Computed values

Task: estimate the r²SCAN result for Tl3Sr [Pm-3m].
Answer: ⟨q_Bader⟩(Sr) 1.33 e and ⟨q_Bader⟩(Tl) -0.44 e

Task: estimate the r²SCAN result for Ga4Ni7La3 [C2/m].
Answer: ⟨q_Bader⟩(La) 1.38 e, ⟨q_Bader⟩(Ni) -0.51 e and ⟨q_Bader⟩(Ga) -0.15 e

Q: What does r2SCAN+rVV10 give for Al2Te5 [C2/m]?
A: The ⟨q_Bader⟩(Al) is 1.96 e and the ⟨q_Bader⟩(Te) is -0.79 e.

Task: estimate the r2SCAN+rVV10 result for Li(NH3)At [P21].
Answer: ⟨q_Bader⟩(Li) 0.89 e, ⟨q_Bader⟩(N) -1.23 e, ⟨q_Bader⟩(H) 0.39 e and ⟨q_Bader⟩(At) -0.82 e

Q: What does r²SCAN give for Zn2Pt3 [P4/mmm]?
A: The ⟨q_Bader⟩(Pt) is -0.45 e and the ⟨q_Bader⟩(Zn) is 0.67 e.

Task: estimate the r2SCAN+U result for Ni7Ba2F18 [P-1].
Answer: ⟨q_Bader⟩(Ba) 1.77 e, ⟨q_Bader⟩(Ni) 1.49 e and ⟨q_Bader⟩(F) -0.78 e

Q: What does r²SCAN give for Sc2Rh4GaSn [R-3m]?
A: The ⟨q_Bader⟩(Sc) is 1.58 e, the ⟨q_Bader⟩(Rh) is -0.97 e, the ⟨q_Bader⟩(Ga) is 0.32 e and the ⟨q_Bader⟩(Sn) is 0.39 e.

Task: estimate the r²SCAN result for ordered Hf0.5Zr0.5Pt3 [P6_3/mmc].
Answer: ⟨q_Bader⟩(Hf) 2.02 e, ⟨q_Bader⟩(Zr) 1.96 e and ⟨q_Bader⟩(Pt) -0.66 e

Q: What does r²SCAN give for MnBaPoO6 [P312]?
A: The ⟨q_Bader⟩(Ba) is 1.71 e, the ⟨q_Bader⟩(Mn) is 1.99 e, the ⟨q_Bader⟩(Po) is 2.95 e and the ⟨q_Bader⟩(O) is -1.11 e.

Q: What does r2SCAN+rVV10 give for AlNaK2As2 [Ibam]?
A: The ⟨q_Bader⟩(K) is 0.75 e, the ⟨q_Bader⟩(Na) is 0.79 e, the ⟨q_Bader⟩(Al) is 1.94 e and the ⟨q_Bader⟩(As) is -2.11 e.

Q: What does r²SCAN give for Mn2SrS4 [Fdd2]?
A: The ⟨q_Bader⟩(Sr) is 1.56 e, the ⟨q_Bader⟩(Mn) is 1.30 e and the ⟨q_Bader⟩(S) is -1.04 e.

Q: What does r²SCAN give for Cu2NiCa [R-3m]?
A: The ⟨q_Bader⟩(Ca) is 1.40 e, the ⟨q_Bader⟩(Ni) is -0.47 e and the ⟨q_Bader⟩(Cu) is -0.47 e.

Q: What does r2SCAN+rVV10 give for FrBaNbS4 [P21/m]?
A: The ⟨q_Bader⟩(Fr) is 0.85 e, the ⟨q_Bader⟩(Ba) is 1.51 e, the ⟨q_Bader⟩(Nb) is 1.89 e and the ⟨q_Bader⟩(S) is -1.06 e.

Task: estimate the r²SCAN result for IrRh5Hf4 [C2/m].
Answer: ⟨q_Bader⟩(Hf) 1.72 e, ⟨q_Bader⟩(Rh) -1.08 e and ⟨q_Bader⟩(Ir) -1.44 e

Q: What does r²SCAN give for Pt4Rh3 [Immm]?
A: The ⟨q_Bader⟩(Rh) is 0.21 e and the ⟨q_Bader⟩(Pt) is -0.16 e.

Q: What does r²SCAN give for Y6Pd5Sn [Cmmm]?
A: The ⟨q_Bader⟩(Y) is 1.64 e, the ⟨q_Bader⟩(Pd) is -1.67 e and the ⟨q_Bader⟩(Sn) is -1.47 e.